First-principles data

PBE+D3 run on LaFe4Sb12 in Im-3 finished: μ_spin(Fe) = 0.29 μB